Calculated properties

According to PBEsol + non-self-consistent spin-orbit coupling on rescaled r2SCAN geometries, a free-standing (100) slab, 0.84 nm thick, of platinum silicide (space group Pnma, no. 62) ([001] transport at 300 K, 12 atomic layers, two Si-terminated surfaces with an as-cut outer Si–Pt interlayer distance of 0.96 Å) (remark: not checked against measurements) has a G_ball/W (ΔEF = +0.2 eV) of 3.73 G₀/nm. According to HSE, Zr on Al's site near the interface of amorphous ZrO2 on amorphous Al2O3 (5.0 Å into the amorphous Al2O3 from interface 1, at a site bonded to 5 O, Fermi level at the VBM of amorphous ZrO2, against hcp Zr and fcc Al) (remark: one site in one model; a hybrid's energy for a metal is a doubtful reference; not checked against measurements) has a formation energy for a defect charge of +1 of -4.60 eV. At the r²SCAN level, Cr migration by the interstitial mechanism in Mo2N (space group I41/amd) (remark: not checked against measurements; the host's order may not be its lowest; the perfect host can distort, which makes this less sure; the ideal crystal is unstable in this method) shows an Em along [001] of 0.55 eV, a migration barrier in all three dimensions of 0.66 eV and a solution energy at the highest saddle point, relative to bulk Cr of 5.08 eV. At the r²SCAN level, In hopping between interstitial positions in molybdenum phosphide (space group P-6m2, no. 187) shows a QB(In, TS) from Bader charge analysis of 0.16 e, an In magnetic moment at the saddle point of 0 μB, a relaxation volume ΔV_rel at the transition state of 27.1 Å3, a minimum In-P distance at the transition state of 2.28 Å and a minimum In-Mo distance at the transition state of 2.55 Å. According to ωB97M-V/SMD//B3LYP-D4, Sn-O bond breaking by H3PO4(aq) in SnO2 modeled as a Sn(OH)2F-OSn(OH)3 cluster (3 extra explicit H2O, [etchant] = 1 M, incoming ligand coordinates to the metal first) (remark: this method missed its lab check; rough, as its top isn't a saddle; the metal has fewer neighbors than in many solids, so may react far more easily than its film; the metal may hold too few waters; ωB97M-V's barriers on metals are below measured ones; forms with a further bridge, which can be much lower, were left out) has a largest free energy barrier at 25 °C measured from the reactants or any preceding minimum of 63.6 kJ/mol and a per-bond log10 TST rate (rate in s⁻¹) for 1 M etchant at T = 25 °C of 1.6. According to ωB97M-V//ωB97X-D3(BJ), the gas-phase ion-pair formation e⁻ + BMe2Ph → BMePh⁺ + CH3⁻ + e⁻ (remark: not checked against measurements) has a thermochemical threshold at 0 K of 10.05 eV. According to HSE06-D3(BJ)//r2SCAN+rVV10, the etch step (*Ge)2(*SiH)Ge• + CHF3(g) → (*Ge)2(*SiH)GeF + CHF2(g) (the dangling bond taking F from CHF3) on Si0.5Ge0.5(100)-(2×1), with one H on each dimer atom (1.22 nm² cell) (remark: not checked against measurements; one random arrangement of the alloy) has an initial-state adsorption energy Ead (negative for binding) of -0.17 eV, a relative energy of the separated products (separated reactants = 0) of 0.70 eV, a reaction energy from separated reactants to adsorbed products of 0.54 eV and a desorption energy of the gas-phase product of 0.16 eV. At the HSE level, C on O's site next to Ga on Zr's site in monoclinic ZrO2 (space group P21/c) (charge 0, spin 1/2, on the O site with 3 Zr at a mean 2.09 Å, about C1 symmetry, nucleus: Zr with 7 O at 2.05 to 2.30 Å and 1 C at 2.76 Å, 2.76 Å from the atom with the most spin) (remark: this charge is never the stable one; the isotropic part is numerically unsure by about 3 MHz; the isotropic part lacks core polarization) shows a zirconium-91 principal hyperfine coupling (smallest in magnitude) of 6.49 MHz, a ⁹¹Zr principal hyperfine coupling constant of intermediate magnitude of 13.8 MHz and a ⁹¹Zr principal hyperfine coupling constant of largest magnitude of 14.8 MHz. At the GGA-PBEsol level, polar orthorhombic (Pca21) ZrO2 with N on 3.12% of the anion sites and compensating vacancies on 1.56% of the O sites ((111) film at -2% biaxial strain, Zr32O61N2 cell, uniform polarization reversal through the tetragonal structure) (remark: not checked against measurements) shows a ferroelectric switching barrier of 28.4 meV per formula unit, an energy of the polarization-reversed state with respect to the starting state, for a fixed dopant arrangement of 16.3 meV per formula unit and a spontaneous polarization Ps (half the switched charge along c) of 52.3 μC/cm2. According to r²SCAN, K on Nb's site in Nb2N (space group P-31m) (rich limits set by the pure elements or spontaneous vacancies, ignoring other compounds) (remark: not checked against measurements) has a dissolution energy of K from bulk K (Nb-rich) of 5.28 eV and a dissolution energy of K from bulk K (N-rich) of 3.70 eV. At the rev-vdW-DF2//r2SCAN+rVV10 level, the reaction OH(surface) + HCl(g) → Cl(surface) + H2O(g) on hydroxylated h-La2O3(0001) (rearranged, surface OH) after OH → Cl substitution at 5.0 nm⁻² (1.20 nm² slab cell) (remark: not checked against measurements; a rebuilt layer, which a real surface needn't reach) shows an average reaction energy from 2.5 per nm² to this coverage of -0.70 eV. According to r2SCAN-D4/SMD//B3LYP-D4, the aqueous cleavage of the Si-N bond of SiF3-N(CH3)SiH3 (a cluster model of SiCN) by water (helped by H3PO4) (3 further explicit waters, etchant at 1 mol/L, associative path) (remark: this method missed its lab check) has a Gibbs free energy of association of the separated reactants into the reactant complex at 25 °C of 21.9 kJ/mol, a G_rel of the 1st TS (forming Si–O bond, 25 °C, zero at separated reactants) of 30.6 kJ/mol, a relative free energy ΔG of the adduct IM1 at 25 °C (separated reactants taken as zero) of 10.6 kJ/mol, a G(TS2, 2 H transfers) − G(separated reactants) at 25 °C of 23.1 kJ/mol, a ΔG of the second intermediate vs. separated reactants (adduct, 25 °C) of -22.2 kJ/mol and a Gibbs free energy of TS3 (Si-O bond formation) relative to the separated reactants at 25 °C of -1.3 kJ/mol. According to LAK on r2SCAN geometries, an O atom (bonded to 2 In and 1 Ga at 1.85 to 2.09 Å) in amorphous oxide of In and Ga in the atomic ratio 2:1 (defect-free quenched configuration #8) (remark: such values missed their lab check; a learned potential made the glass) has a nuclear quadrupole coupling constant C_Q of ¹⁷O of 4.94 MHz. According to G0W0@ωB97X-D3(BJ)//ωB97X-D3(BJ), gaseous TiCl4(OMe2) (name: tetrachloro(dimethyl ether)titanium) (remark: not checked against measurements) has a BE of occupied level 1 (levels counted from the highest, degeneracies grouped) of 11.0 eV, a BE of occupied level 2 (levels counted from the highest, degeneracies grouped) of 11.4 eV, a BE of occupied level 3 (levels counted from the highest, degeneracies grouped) of 11.5 eV, a BE of occupied level 4 (levels counted from the highest, degeneracies grouped) of 11.8 eV, a BE of occupied level 5 (levels counted from the highest, degeneracies grouped) of 12.3 eV and a BE of occupied level 6 (levels counted from the highest, degeneracies grouped) of 12.7 eV. At the r2SCAN+rVV10 level, initially bare ZrN(100), after adsorbing 4.8 I per nm² (0.84 nm² cell) shows a N_broken (back bonds, per cell) of 0. At the r2SCAN on HSE06 geometries level, the Si-Si pair (Si_C–Si_C) in 4H-silicon carbide (4H, charge state +1, spin 1/2, hh configuration on the C sublattice, near-Cs symmetry) shows a total net spin on carbon atoms of 0.30 electrons and a total net spin on silicon atoms of 0.70 electrons. According to RPBE, an isolated Pt adatom at the B-type step (triangular microfacet) on Zr(0001) (remark: the same calculation in r2SCAN+rVV10 missed its lab check on barriers; the program warned about an electronic state; the slab's magnetism may be an artefact) has an energy barrier for adatom hops across the upper terrace of 0.264 eV, a ledge diffusion barrier, hopping at the foot of the step of 0.128 eV, a descent saddle-point energy for the hop mechanism, relative to the upper-edge adsorption site of 1.289 eV, an ESB for a descending hop (descent transition state relative to terrace transition state) of 1.027 eV, an exchange barrier for interlayer transport down the step, measured from the upper-edge site of 0.507 eV and an EES (exchange), descent saddle relative to terrace saddle of 0.245 eV. At the r2SCAN+rVV10 level, the band of the Si-O stretch of OH bonded to Si (the 2nd highest in wavenumber of 3 such; one mode per cell) at the reacting site after the step (O)2Hf(NEtMe)2* + H2O → (O)2Hf(NEtMe)(OH)* + HNEtMe (earlier: Hf(NEtMe)4 binds at O-H and loses NEtMe as HNEtMe, then the grafted group loses NEtMe as HNEtMe to another O-H) on amorphous SiO2 with 4.1 OH per nm² (1.5 nm² cell) (remark: not checked against measurements; one small patch, and a learned potential made the glass; the product may have lower forms) shows an out-of-plane IR intensity per cell of 55 km/mol. According to PBEsol on HSE06 geometries, Rh replacing Hf (Rh_Hf) in baddeleyite-type hafnium oxide (charge +1, spin 1, about C1 symmetry, nucleus: O with 1 Rh at 1.90 Å and 2 Hf at 2.12 Å, 1.9 Å from the atom with the most spin) has an isotropic hyperfine interaction with the oxygen-17 nucleus of -4.63 MHz, a uniaxial hyperfine constant b of the oxygen-17 nucleus (A∥ = a + 2b) of -10.2 MHz, a ¹⁷O quadrupolar coupling constant CQ of -5.80 MHz and a Voronoi spin population of the atom of 0.120 electrons. According to ωB97X-D3(BJ), the reactant adduct in the vapor-phase protolysis step PtCl2(CO)2 + CH3SH → Pt(CH3S)Cl(CO)2 + HCl (spin singlet) has a H–Cl distance (bond formed in the reaction) of 3.33 Å and a Mayer bond order for the hydrogen–chlorine bond established in the course of the reaction of 0.00. According to RPBE on rescaled r2SCAN geometries, an extra O atom in amorphous Ni50Zr50 (in one cell, at the highest saddle of the easiest endless path, with nearby atoms Ni 1.92, Zr 2.06, Zr 2.10, Zr 2.17 Å away, without zero-point energy) (remark: not checked against measurements; for H in metallic glasses such barriers are mostly above the measured ones; a learned potential made the glass) has a permeation activation energy EP per atom relative to O2 gas in its triplet state of -2.94 eV. According to r2SCAN+rVV10, the ligand transfer F* + Hacac → acac* + HF, which hands acac to a top Ga atom (originally bonded to 5 F) on amorphous GaF3 (1.39 nm² slab cell) (remark: not checked against measurements; one site of one small amorphous model) has a binding energy of the reactant on the surface before reaction (negative if bound) of -1.58 eV and a net reaction energy including product desorption, relative to the separated reactants, for the lowest-energy surface form found of -0.98 eV. At the RPBE//rev-vdW-DF2 level, the reaction IrCp(CO)2* → Ir(CO)2* + (Cp)* on Ir(211) precovered with 7.7 NH per nm² (slab cell with a surface area of 1.82 nm²) (remark: the barrier may be too high, as the path starts above the reactants' lowest state) shows a transition-state energy relative to the adsorbed reactant of 0.66 eV and a saddle-point energy with respect to the gaseous reactant of 0.48 eV. According to optB88-vdW//rev-vdW-DF2, the formation of solid Mo5Si3 via 5 Mo(CO)6(g) + 3/2 Si2H6(g) → Mo5Si3(s) + 30 CO(g) + 9/2 H2(g) (remark: this method missed its lab check, putting depositions too far uphill) has a ΔE_elec of reaction of 22.12 eV, a reaction free energy at 200 °C with each gas at 1 bar of 1.86 eV, a reaction free energy at 300 °C with each gas at 1 bar of -1.98 eV and a reaction free energy at 400 °C with each gas at 1 bar of -5.77 eV.